Formula & Space group & Theory & Result \\
\hline
LiNbO3 (lithium metaniobate) & No. 15 & r²SCAN & shortest Nb–O bond length 1.88 Å; shortest Li–O bond length 1.98 Å \\
GaInAu2La & No. 129 & r²SCAN & shortest Au–Ga bond length 2.59 Å; shortest Au–In bond length 2.67 Å; shortest La–Ga bond length 3.42 Å \\
Pd3ZrHf & No. 12 & r²SCAN & shortest Hf–Pd bond length 2.70 Å; shortest Zr–Pd bond length 2.75 Å \\
SnAl4Zn3Ba2 & No. 115 & r²SCAN & shortest Zn–Al bond length 2.65 Å; shortest Al–Sn bond length 2.77 Å; shortest Ba–Al bond length 3.45 Å \\